DFT results

ErFe2Si2 [I4/mmm], +2% biaxial strain in the (001) plane, other dimensions held by PBEsol+DMFT (remark: 4f levels left out) -> calculated bandgap 0.00 eV
rubidium iridium sulfide (RbIrS2) [P-3m1, No. 164], in the unit cell of KIrS2 by DFT-PBEsol -> static relative permittivity 10.5